We ran MACE-MPA-0+D3(BJ) (machine-learned potential) on MgCd2ZnSe4 (space group Cm) and found that its bulk elastic modulus is 49 GPa.

We ran DFT (PBEsol) on Pd3Ru (space group Pm-3m) and found that its bulk elastic modulus is 238 GPa.

We ran DFT (PBE) on TiAl2SrO6 (space group P4/mmm, #123) and found that its bulk elastic modulus is 184 GPa.

We ran DFT (PBEsol) on AlIn2N3 (space group I-4m2, #119) and found that its bulk elastic modulus is 155 GPa.